First-principles data

Formula	Space group	System	Functional	Remark	Result
theta-Al2O3	C2/m, No. 12	Vac_Al-Hf_Al complex, lowest-energy state along the hop path	DFT-HSE06	a rival form or path lies close; not checked against measurements	lowest principal value of the elastic dipole (positive if it expands the crystal) (charge -2, Fermi level at the valence band top) 5.2 eV; middle principal value of the elastic dipole (positive if it expands the crystal) (charge -2, Fermi level at the valence band top) 13.1 eV; highest principal value of the elastic dipole (positive if it expands the crystal) (charge -2, Fermi level at the valence band top) 23.5 eV
hexagonal GaN	-	F_i-Zn_Ga complex, lowest-energy configuration for each charge state	DD-r2SCAN	not checked against measurements	lowest principal value of the elastic dipole (positive if it expands the crystal) (charge -1, Fermi level at the valence band top) 11.3 eV; middle principal value of the elastic dipole (positive if it expands the crystal) (charge -1, Fermi level at the valence band top) 12.7 eV; highest principal value of the elastic dipole (positive if it expands the crystal) (charge -1, Fermi level at the valence band top) 21.0 eV
β-Ga2O3	C2/m	Ca on Ga's site next to Cl on O's site, in its lowest form at each charge	HSEsol	the supercell may bias an open shell's anisotropy; not checked against measurements	lowest principal value of the elastic dipole (positive if it expands the crystal) (charge +2, Fermi level at the valence band top) 17.7 eV; middle principal value of the elastic dipole (positive if it expands the crystal) (charge +2, Fermi level at the valence band top) 23.7 eV; highest principal value of the elastic dipole (positive if it expands the crystal) (charge +2, Fermi level at the valence band top) 26.7 eV
4H-SiC	P63mc, No. 186	S_C-O_C complex, lowest-energy configuration for each charge state	DD-r2SCAN	not checked against measurements	lowest principal value of the elastic dipole (positive if it expands the crystal) (charge +1, Fermi level at the valence band top) 7.3 eV; middle principal value of the elastic dipole (positive if it expands the crystal) (charge +1, Fermi level at the valence band top) 11.7 eV; highest principal value of the elastic dipole (positive if it expands the crystal) (charge +1, Fermi level at the valence band top) 31.8 eV
wurtzite AlN	P63mc	B on Al's site next to Zr on Al's site, in its lowest form at each charge	DD-r2SCAN	not checked against measurements	lowest principal value of the elastic dipole (positive if it expands the crystal) (charge +1, Fermi level at the valence band top) -4.9 eV; middle principal value of the elastic dipole (positive if it expands the crystal) (charge +1, Fermi level at the valence band top) -2.9 eV; highest principal value of the elastic dipole (positive if it expands the crystal) (charge +1, Fermi level at the valence band top) -0.1 eV
m-HfO2	-	Nb_Hf-Mg_Hf complex, lowest-energy configuration for each charge state	DFT-HSE06	the supercell may bias an open shell's anisotropy; not checked against measurements	lowest principal value of the elastic dipole (positive if it expands the crystal) (charge -2, Fermi level at the valence band top) -4.8 eV; middle principal value of the elastic dipole (positive if it expands the crystal) (charge -2, Fermi level at the valence band top) -2.7 eV; highest principal value of the elastic dipole (positive if it expands the crystal) (charge -2, Fermi level at the valence band top) 4.7 eV
rhombohedral LaAlO3	R-3c, No. 167	Ca_La-Ca_La complex, lowest-energy configuration for each charge state	DD-r2SCAN	rough, as the host's stress is far from linear; the supercell may bias an open shell's anisotropy; not checked against measurements	lowest principal value of the elastic dipole (positive if it expands the crystal) (charge +1, Fermi level at the valence band top) -8.8 eV; middle principal value of the elastic dipole (positive if it expands the crystal) (charge +1, Fermi level at the valence band top) -2.2 eV; highest principal value of the elastic dipole (positive if it expands the crystal) (charge +1, Fermi level at the valence band top) -0.1 eV
ordered Hf0.5Zr0.5O2	Pc, No. 7	Y_Zr-Y_Hf complex, ordered alloy, ground-state structure in each charge state	DFT-r2SCAN	not checked against measurements	lowest principal value of the elastic dipole (positive if it expands the crystal) (charge 0) 13.9 eV; middle principal value of the elastic dipole (positive if it expands the crystal) (charge 0) 28.1 eV; highest principal value of the elastic dipole (positive if it expands the crystal) (charge 0) 31.1 eV
rocksalt MgO	-	Vac_Mg-Sc_Mg complex, lowest-energy configuration for each charge state	DD-r2SCAN	the supercell may bias an open shell's anisotropy; not checked against measurements	lowest principal value of the elastic dipole (positive if it expands the crystal) (charge 0) 4.2 eV; middle principal value of the elastic dipole (positive if it expands the crystal) (charge 0) 6.7 eV; highest principal value of the elastic dipole (positive if it expands the crystal) (charge 0) 7.5 eV
monoclinic ZrO2	P21/c	Ca on Zr's site next to Nb on Zr's site, in its lowest form at each charge	DFT-HSE06	the pair may not be bound; the supercell may bias an open shell's anisotropy; not checked against measurements	lowest principal value of the elastic dipole (positive if it expands the crystal) (charge -3, Fermi level at the valence band top) 3.6 eV; middle principal value of the elastic dipole (positive if it expands the crystal) (charge -3, Fermi level at the valence band top) 10.9 eV; highest principal value of the elastic dipole (positive if it expands the crystal) (charge -3, Fermi level at the valence band top) 20.9 eV
cubic Y2O3	Ia-3	Zr on Y's site next to interstitial O, in its lowest form at each charge	DD-r2SCAN	not checked against measurements	lowest principal value of the elastic dipole (positive if it expands the crystal) (charge +1, Fermi level at the valence band top) -6.0 eV; middle principal value of the elastic dipole (positive if it expands the crystal) (charge +1, Fermi level at the valence band top) 1.3 eV; highest principal value of the elastic dipole (positive if it expands the crystal) (charge +1, Fermi level at the valence band top) 5.7 eV
diamond cubic Si	-	H_i-Te_Si complex, lowest-energy configuration for each charge state	DFT-HSE06	-	lowest principal value of the elastic dipole (positive if it expands the crystal) (charge +1, Fermi level at the valence band top) 8.5 eV; middle principal value of the elastic dipole (positive if it expands the crystal) (charge +1, Fermi level at the valence band top) 8.5 eV; highest principal value of the elastic dipole (positive if it expands the crystal) (charge +1, Fermi level at the valence band top) 11.8 eV